compound & case & functional & remark & E$_{seg}$,min (from a bulk Cu substitutional site, negative if bound) [eV] \\
\hline
fcc Cu Σ3(111)[1$\bar{1}$0] symmetrical tilt grain boundary with Te solute & one solute atom per 0.66 nm² & r²SCAN & this method missed its lab check & 0.02 \\